r2SCAN+D3(BJ) run on triclinic C10H10O4S2 (P-1, no. 2), at 2 GPa finished: orientationally averaged effective hole mass (harmonic average) = 1.281 m_0
r2SCAN+SOC run on CeRuSbO (P4/nmm) finished: net magnetic moment μ = 0.2 Bohr magnetons per atom